Simulation summary

When the Al-decorated Σ9 (221)[11̄0] symmetric tilt grain boundary in fcc Rh (1.15 solute atoms per nm²) is calculated with DFT-r2SCAN (remark: this method missed its lab check), the segregation energy at the most stable site, relative to the most stable site in bulk Rh (negative = bound) is -0.09 eV.